| compound | case | theory | remark | s-like net spin within the atom's PAW radius [electrons] |
|---|---|---|---|---|
| low-density amorphous structure of InGaZnO4 at 5.53 grams per cubic centimetre | H atom (neighbours In at 1.68 Å (which has 3 O); nearest O at 2.36 and 2.58 Å) at an O vacancy with one H 2.4 Å away (charge 0; as H on metal; the missing O was bonded to 2 In and 1 Zn; the metals nearest to the vacant site are In at 1.9 Å, In at 2.3 Å, Zn at 2.4 Å, In at 3.2 Å and Zn at 3.3 Å) | r2SCAN | a learned potential made the glass; this form is never the stable one in HSE06 | 0.019 |